{"formula": "PdAu", "sg": "R-3m, no. 166", "case": "(11-20) slab, film 4.2 angstroms in thickness", "xc": "GGA-PBEsol", "mean nearest-neighbor separation [Å]": 2.712, "film thickness measured between the outermost atomic centers [Å]": 2.772, "smallest interatomic separation [Å]": 2.604}